At the r2SCAN, with a core hole level, Hf3O4H4 [P2_1/m, monoclinic] (element: Hf) shows an average Hf 4f7/2 core-electron binding energy (CEBE) in the core-hole approach of 16.94 eV and a site-to-site spread in Hf 4f7/2 binding energy (max − min) of 0.45 eV.